Calculations on dissociative electron attachment to gas-phase CH3CHF2 yielding CH3CHF⁻ + F (parent molecule: 1,1-difluoroethane) with CCSD(T)//ωB97X-D3(BJ) (remark: not checked against measurements) yield a thermodynamic threshold energy at 0 K of 5.08 eV.

With r²SCAN+rVV10, we obtain for the etch step *NbF2 + *F → NbF3(g) (the Nb is an adatom, and takes F from the terrace) on Nb(110) with 0.8 F per nm² on its terrace (1.23 nm² cell) (remark: not checked against measurements) an Ea of 0.75 eV and an Ea,reverse relative to an intermediate of 0.39 eV.

Calculations on a wurtzite AlN(0001) capacitor with shorted NiSi2(110) electrodes (8 cation planes thick, fluorite-type NiSi2 strained to fit the film, abrupt single-domain model, at the interface that the polarization points away from) with r²SCAN+rVV10 (remark: not checked against measurements; an electrode reconstructed) yield an areal density of contacts between nitrogen in the film and silicon in the electrode of 9.6 per nm², a d_min(N_film–Si_electrode) of 1.83 angstrom, a mean interfacial bond length between film N and electrode Si of 1.87 angstrom, an areal density of contacts between nitrogen in the film and nickel in the electrode of 2.4 per nm², a d_min(N_film–Ni_electrode) of 2.01 angstrom and a mean interfacial bond length between film N and electrode Ni of 2.01 angstrom.

Calculations on Ni2Ga3 (P-3m1) (monocrystalline with (10-11) top facet, current flow along [-12-10], zero surface specularity) with r²SCAN + a Boltzmann size-effect model (remark: not checked against measurements; its bulk resistivity comes from a calculation that missed its lab check) yield a square-wire resistivity at 295 K and 5 nm linewidth of 28.3 micro-ohm cm, a square-wire resistivity at 295 K and 10 nm linewidth of 17.2 micro-ohm cm and a square-wire resistivity at 295 K and 20 nm linewidth of 11.4 micro-ohm cm.

Calculations on fluorine substituting for oxygen in amorphous gallium zinc oxide with Ga:Zn = 1:5 (EF = EC, relative to ½F2 and ½O2, O site with Zn neighbors at 1.96, 2.00, 2.02 and 2.03 Å in the pristine host) with DD-PBE0 (remark: a learned potential made the glass; not checked against measurements; one site in one model) yield an energy required to form the defect in charge state +1 of -0.02 eV.

With ωB97M-V//ωB97X-D3(BJ), we obtain for gaseous Mo(CH3)Cl4 a multiplicity of the electronic ground state of 2.

Calculations on CH3CHC* dissociation to CH2CHC* and H* on the Mo/N termination of β-Mo2N(001) with harmonic transition-state theory on RPBE//rev-vdW-DF2 yield a log10 k_fwd (s⁻¹) at 200 °C of 3.5, a log10 k_fwd (s⁻¹) at 300 °C of 5.1 and a log10 k_fwd (s⁻¹) at 400 °C of 6.3.

With r²SCAN with HSE06 band edges, we obtain for Au at the Si position in zinc-blende Ge0.5Si0.5 (remark: unreliable, as a larger cell changes the relaxation energy greatly) an average vibrational quantum for hole capture by a center of charge -1 of 29 meV.